Simulation summary

r2SCAN+rVV10 gives the (011) surface of AgTe5 (Cmcm) (remark: perhaps lowered by a distortion) a surface energy σ of 0.4 J m-2. r2SCAN+rVV10 gives TlAg4Se3 (P4/mmm) a ratio of the second-largest to the largest principal plasma energy of 1, a solar absorptance of a flat surface of 69 %, a light transmittance τv of a layer of thickness 10 nm under daylight illumination of 49 %, a LSPR quality factor −ε′/ε″ (λ = 633 nm) of 0.00, a reflectance (633 nm) of 33 % and a ΔR between polarizations at 633 nm of 3 points. DD-r2SCANH with spin-orbit coupling gives MgZnPtO4 (Imma) a calculated E_gap of 3.3 eV. r2SCAN predicts that MgPd6Cu2 (P42/mnm) has a magnetic moment of 0.0 μ_B/atom. AMSET without the carriers' screening of phonons (r2SCAN's bands fitted to HSE06's, with spin-orbit coupling) gives Cu2Ga2TeS3 (C2) an AMSET electron drift mobility at T = 900 K of 108 cm²/(V s), a (S²σ)_max (n-type, T = 900 K, AMSET) of 8.0 μW/(cm K²), an AMSET thermopower at n = 10¹⁹ cm⁻³ and T = 900 K of -232 μV/K, a peak dimensionless figure of merit for electron carriers at 900 K with an assumed phonon thermal conductivity κph of 0.53, an electron drift mobility along the second-best axis at T = 900 K from AMSET of 110 cm²/(V s) and a polar optical phonon scattering rate of electrons in the pure crystal at 900 K of 65.5 per ps. r2SCAN predicts that Ti4SiN2 (Cmcm) has a r2SCAN plasma frequency of 3.04 eV, a 300 K resistivity of 8-nm-wide square nanowires calculated with the r²SCAN functional of 37.1 μΩ cm, a phonon contribution to the electrical resistivity at 77 K (Ziman formula) of 3.74 μΩ cm, a Drude relaxation time at room temperature (r2SCAN) of 11.2 fs, a phonon-limited temperature coefficient of resistivity α (r2SCAN, 300 K) of 0.433 % per K and a resistivity anisotropy ρ_max/ρ_min (r2SCAN) of 3.40. r2SCAN predicts that Ag2ZnSiTe4 (I-4) has a V/N of 30 A^3/atom. r2SCAN predicts that SrSiTeO6 (P312) has a lattice thermal conductivity along the most conductive direction at room temperature (BTE, r2SCAN) of 12.91 W/m·K. r2SCAN+rVV10 gives Ca3YTi4O12 (Im-3m) a V/N of 11 A^3/atom. r2SCAN gives the (111) surface of Ti2C (Fd-3m) a surface energy σ of 2.5 J m-2. HSE06 predicts that CdBeS2 (I-42d) (temperature: 300) has a largest eigenvalue of the κl tensor at room temperature (HSE06 + BTE) of 10.39 W/m·K, a HSE06-BTE average κ_lat at room temperature with no isotope scattering of 9.81 W/m·K, a four-phonon scattering rate normalized to the total rate for heat-carrying phonons at room temperature (BTE at the HSE06 level) of 8.1 %, a phonon mean-free-path at a normalised accumulated thermal conductivity of 0.5 at room temperature (Peierls–Boltzmann equation, HSE06) of 235.7 nm, a κ_lat (a axis, 300 K, HSE06 BTE) of 10.39 W/m·K and a HSE06-BTE κl ∥ b at room temperature of 10.39 W/m·K. r2SCAN predicts that AlTi4N3 (P63/mmc) has a resistivity–mean free path product of 53.8 10⁻¹⁶ Ω m², a best-axis ρλ product of 50.9 10⁻¹⁶ Ω m², a ρ0λ along the worst transport axis of 55.4 10⁻¹⁶ Ω m² and a spin polarization of the current (negative for minority spin) of 0.00 %.